Simulation summary

sodium zinc selenide Na2ZnSe2 (space group Ibam)
functional: r²SCAN+rVV10
shear modulus of elasticity: 13 GPa
Young's modulus: 35 GPa